Simulation summary

SiO2, Si primary knock-on atom (PKA), low-quartz structure, supercell of 180 atoms at 0 K, struck atom bound to 4 O and launched with 35.7 eV along [-0.06 -0.94 1 0.29], 48° from the vector to a bonded atom, O at forward distance 1.1 Å and lateral offset 1.2 Å, one simulation | PBEsol on r2SCAN geometries (remark: not checked against measurements) | stored energy E_stored of the displacement damage after structural relaxation: 11.26 eV
the reaction HCOOH* → CHOH* + O* on Ru(0001) precovered with 5.9 Cl per nm², 1.02 nm² cell | harmonic transition-state theory on optB88-vdW//rev-vdW-DF2 (remark: the same calculation in rev-vdW-DF2 missed its lab check on clean surfaces' barriers) | log10 of the forward rate constant in s⁻¹ at 200 °C: 0.4 | log10 of the forward rate constant in s⁻¹ at 300 °C: 2.5 | log10 of the forward rate constant in s⁻¹ at 400 °C: 3.9
Ti(CH3)Cl3 on I-covered, Si-terminated TiSi2(111) (C54 phase, I coverage 5.9 nm⁻²), in-plane cell area 1.36 nm² | optB88-vdW//rev-vdW-DF2 (remark: the same calculation in rev-vdW-DF2 missed its lab check on clean surfaces; an adsorbed state may be short-lived; the layer has a lower arrangement that the search missed) | binding energy to the surface (negative if bound): -0.63 eV
monoclinic HfO2 in P21/c, B on Hf's site, charge +3, B relaxed off the site, like an interstitial beside a vacancy, no free-carrier scattering, averaged over directions | PBEsol (partly with r2SCAN force constants) + T-matrix and Boltzmann transport (remark: the same calculation in r2SCAN missed its lab check on dopants that give free carriers; the defect's scattering is probably a little low; the host's anharmonic force constants fit less well than usual) | k_L (300 K, defect conc. 1e17 cm⁻³): 13.1 W/m-K | phonon heat conductivity for 1 × 10¹⁸ defects per cubic centimetre at 300 K: 13.1 W/m-K | κ_lat(300 K) at a defect concentration of 1×10¹⁹ cm⁻³: 12.5 W/m-K | k_ph (300 K, defect conc. 1e20 cm⁻³): 9.22 W/m-K | κ_L at 300 K with 1 × 10²¹ defects/cm³: 4.18 W/m-K
amorphous oxide of In and Zn in the atomic ratio 1:3, Zn atom (bonded to 4 O; 2.96 Å from the defect) at an O vacancy (charge 0; the missing O was bonded to 1 In and 3 Zn; nearest metals Zn at 1.5 Å, Zn at 1.5 Å, In at 2.1 Å, Zn at 2.5 Å and Zn at 3.0 Å) | DFT-r2SCAN (remark: not checked against measurements; a learned potential made the glass; it may ionize in a larger cell; with the core hole its sign may differ) | initial-state Zn 1s core-level shift (CLS) from the mean Zn binding energy in the defect-free film: 0.41 eV | Zn 1s binding energy shift in the initial-state approximation, relative to the same atom without the defect: 0.02 eV
metal-ferroelectric-metal stack of (111)-oriented Pca2_1 Hf0.5Zr0.5O2 and Pt(111) electrodes at zero bias, 6 cation planes thick, ordered alloy, fcc Pt strained to fit the film, abrupt single-domain model, polarization counted from cubic fluorite, with Nb in place of all the outermost cations and 1/2 O added for each outermost cation at its top interface, polarized toward the top interface | r2SCAN+rVV10 (remark: the same calculation in HSE06 missed its lab check; an electrode reconstructed; rough, as the potential in the film isn't linear; the film became distorted at an interface) | electron Schottky barrier height with polarization pointing away from the interface: 2.48 eV | Φ_n (P pointing toward the interface): 1.96 eV | Φ_p (P pointing away from the interface): 2.15 eV | hole barrier height for polarization directed toward the interface: 2.68 eV
the reactant complex of the gas-phase protolysis WBr5 + HN(CH3)2 → W(N(CH3)2)Br4 + HBr, doublet | r2SCAN-D4//ωB97X-D3(BJ) (remark: not checked against measurements; strong spin-orbit coupling is left out) | enthalpy relative to the separated reactants at 298 K: -112.2 kJ mol⁻¹
tetragonal SrTiO3 in I4/mcm, Mg on Ti's site, net spin 1 μB at charge -1 and 0 μB at charge -2 | DFT-HSE06 (remark: one charge is never the lowest (negative U); depends on the cell's size; may include a distortion of the host itself; such energies were too low in their lab check) | vertical luminescence energy for conduction-band electron capture, initial defect charge -1: 1.66 eV | vertical optical ionization energy, hole to the valence band, initial charge state -1: 1.70 eV
Co on Zr's site in free-standing monolayer 1T-ZrS2 | r2SCAN+rVV10 | most stable charge state for E_F at midgap: -1 e
the reaction Rh(EtCp)(cod)* + O* → Rh(cyclo[CH2CH2CHCHCH2CHCHCH])(EtCp)* + OH* on Rh(211) precovered with 7.9 O per nm², 1.78 nm² cell, cod: 1,5-cyclooctadiene | optB88-vdW//rev-vdW-DF2 (remark: the same calculation in rev-vdW-DF2 missed its lab check on clean surfaces' barriers; the layer rearranges into a higher form than its reference, and a lower one may exist; it binds differently on the clean surface; the clean surface's cell may differ in width) | transition-state energy relative to that on the clean surface, both referenced to the gas phase: 2.06 eV
wurtzite GaN in P6_3mc, arsenic–manganese defect pair (As_N–Mn_Ga), charge state +2, S = 1, approximately C_3v symmetry | DD-PBE0 on HSE06 geometries | total spin population on the As atoms: -0.12 electrons | total spin population on the Ga atoms: 0.08 electrons | total spin population on the Mn atoms: 2.28 electrons | total spin population on the N atoms: -0.24 electrons
BN, B primary knock-on atom (PKA), h-BN structure, bonded to 3 N, 192-atom cell, 0 K, r2SCAN+rVV10 lattice parameters, PKA direction [-1 0.31 0.69 0.57] in four-index notation, 47° off-bond, 0.8 Å impact parameter on the N atom 4.0 Å ahead, individual trajectory, recoil energy 42.8 eV | r2SCAN molecular dynamics | time of maximum potential energy: 68.9 fs | recoil atom displacement at peak potential energy: 3.98 Å | minimum B–B pair separation r_min attained in the simulation box: 1.26 Å | B–N distance of closest approach in the simulation cell: 0.94 Å | minimum N–N pair separation r_min attained in the simulation box: 1.38 Å